crystal  symmetry  system  method  workfunction [eV]
BaTi2Bi2  I4/mmm  (0 0 1) surface plane  r2SCAN  1.50
InSn2Sb  Pmmn  (0 1 1) surface plane  r²SCAN+rVV10  4.43
Pd6Se  Pnma  (0 1 0) surface plane  r2SCAN  4.81
Ta6IrAu  Pm-3  (3 2 1) surface plane  r2SCAN  4.06
PaRu3B  Pm-3m  (111) surface  r2SCAN  4.64
iron monosilicide (FeSi)  P2_1/c  (1 0 2) surface plane  r2SCAN  4.99
Ir2WO6  P2/c  (1 0 2) surface plane  r2SCAN  6.09
B2 VRu  -  (2 1 1) surface plane  r2SCAN  4.15
Mn2B5  P6_3/mmc  (10-11) surface plane, spin polarisation off  PBEsol  5.04
ordered AuGa1.5Al0.5  P4/nmm  (1 0 0) surface plane  r2SCAN  4.50
TiAg4  I4/m  (3 1 0) surface plane  r2SCAN  4.16
GaSnO2  R-3m  (01-12) surface plane  r2SCAN  4.07
Li2Pt5Al  Immm  (1 0 0) surface plane  r2SCAN  4.28
Mn4GaGe  P-6m2  (11-20) surface plane  r2SCAN  4.34
vanadium arsenide (VAs)  P6_3/mmc  (1 1 1) surface plane  r²SCAN+rVV10  4.82
Ta2ReSi  P4_2/n  (1 2 0) surface plane  r2SCAN  4.28
TiNb4Te8  P6_3/mmc  (10-10) surface plane  r2SCAN  4.72
HfZn3  Fm-3m  (1 1 0) surface plane  r2SCAN  4.15
Mn4Ni3Al  Imm2  (0 1 0) surface plane  r2SCAN  4.23
Ni2Pd3  P4/nmm  (1 0 5) surface plane  r2SCAN  4.83
ThCr2Si2  I4/mmm  (1 0 3) surface plane  r2SCAN  3.84
MnFeCo  P-3m1  (0001) surface plane  r2SCAN  3.70
InSn3Sb  Imma  (114) surface  r²SCAN+rVV10  4.27
Zr3N  P6_322  (11-20) surface plane  r2SCAN  3.34